According to transition-state theory on r²SCAN+rVV10 (no better than guessing on published processes), the initial uptake of HfCl4 with no inhibitor on clean platinum (111) versus OH-terminated amorphous SiO2 (4.1 OH/nm²) (precursor gas at 10 Pa) (remark: this method missed its lab check on sticking probabilities; first steps on ideal surfaces, not a film's selectivity; one patch of a glass that a learned potential made; the slab has a lower form; this approach missed its lab check on selectivity; uptake on Pt(111) may be too high) has a log10(R_Pt(111)/R_SiO2) for uptake at 150 °C of 0.0, a log10(R_Pt(111)/R_SiO2) for uptake at 250 °C of 0.0 and a log10(R_Pt(111)/R_SiO2) for uptake at 350 °C of -0.9.